Simulation summary

A Zn atom (with a share of the trapped electrons; neighbours O at 1.93, 2.00 and 2.05 Å; nearest metal Zn at 2.59 Å; 1.72 Å from the defect) at an O vacancy (charge 0; the missing O was bonded to 1 In and 3 Zn; nearest metals Zn at 1.7 Å, Zn at 1.7 Å, Zn at 1.7 Å, In at 2.5 Å and In at 3.4 Å) in amorphous In-Zn-O with In:Zn = 1:5 was studied in HSE06 ΔSCF on r2SCAN geometries (remark: not checked against measurements; a learned potential made the glass), where its Zn 2p core-level binding energy shift relative to the Zn average in the defect-free film equals -0.02 eV.
Within HSE06 hybrid DFT, a defect pair of Hf replacing Zr and Y replacing Zr in monoclinic O₂Zr (charge +1, spin 1, about C1 symmetry, nucleus: O with 2 Zr at 2.01 to 2.14 Å and 1 Y at 2.17 Å, 2.83 Å from the atom with the most spin) is found to have a ¹⁷O principal hyperfine coupling constant (smallest in magnitude) of -0.14 MHz, a principal component of A(¹⁷O) with the second-largest magnitude of -1.25 MHz, a largest-magnitude principal value of the ¹⁷O hyperfine tensor of -9.34 MHz and a core contribution to the ¹⁷O Fermi contact term of 2.72 MHz.
Within DD-PBE0 on r2SCAN geometries, a single Co impurity atom in glassy SiOₓ with x = 1.75 (in the 0 charge state, mean over the most stable site of each cell) (remark: not checked against measurements; the glass is a bond-switching model) is found to have a solution energy relative to a free cobalt atom of 0.56 eV.
Within r2SCAN meta-GGA, an O atom (bonded to 2 In and 1 Ga; 2.92 Å from the defect) at an O vacancy with one H 3.3 Å away (charge -1; as H on metal; the missing O was bonded to 3 In and 1 Zn; the metals nearest to the vacant site are In at 1.7 Å, In at 2.1 Å, In at 2.5 Å, In at 2.7 Å and Zn at 3.7 Å) in a-In–Ga–Zn–O with cation ratio In:Ga:Zn = 3:1:2 (remark: not checked against measurements; a learned potential made the glass; it may ionize in a larger cell; metals trap two of the electrons, and in HSE06 such forms are almost never as stable as charge +1; without the cell's charged background, about 0.2 eV higher per unit of positive charge; with the core hole its sign may differ) is found to have an initial-state chemical shift of the O 1s binding energy from its mean in the defect-free film of -0.46 eV and an O 1s binding energy shift in the initial-state approximation, relative to the same atom without the defect of 0.10 eV.
Within r2SCAN+rVV10, (benzene)(1,3-cyclohexadiene)ruthenium adsorbed on bare θ-TaN(0001), ending in Ta (molecular adsorption, coverage 1.12 nm⁻²) (remark: the program warned about an electronic state; partly dissociated, with a bond stretched by over 18%; the surface is metastable, as it has a lower form) is found to have a largest Ru-C bond length change upon adsorption of 1.522 Å, a maximum change in C–C bond length upon adsorption of 0.152 Å and a largest C-H bond length change upon adsorption of 0.061 Å.
Within r2SCAN meta-GGA, vacancy-mediated Os diffusion in HfN (Fm3̄m) (N-site substitutional–vacancy pair, vacancy also on the N site) (remark: not checked against measurements) is found to have an impurity–vacancy binding energy (positive if attractive) of 0.08 eV.
Within HSE06 on r2SCAN geometries, a Zn atom (bonded to 4 O; to 5 O without the defect; 3.13 Å from the defect) at an O vacancy with one H 3.0 Å away (charge -1; as H on metal; the missing O was bonded to 2 Ga and 2 Zn; the metals nearest to the vacant site are Ga at 1.1 Å, Ga at 1.7 Å, Zn at 2.5 Å, Ga at 3.2 Å and Zn at 3.4 Å) in amorphous Ga-Zn-O with Ga:Zn = 2:1 (remark: such values missed their lab check; a learned potential made the glass; metals trap two of the electrons; includes a lasting rearrangement of the glass) is found to have a ⁶⁷Zn quadrupolar coupling constant C_Q of -13.0 MHz.
A Cl atom (bonded to Ti; Cl-Ti 2.17 Å) of intact adsorbed TiCl4 on (001) facet of monoclinic-phase HfO₂, fluorinated to 7.6 bridging F per nm² (0.95 nm⁻² coverage) was studied in r2SCAN+rVV10 (remark: one of several forms of this termination; the surface is metastable, as it has a lower form), where its vertical offset Δz from the highest non-H atom of the pre-adsorption surface equals 2.9 Å.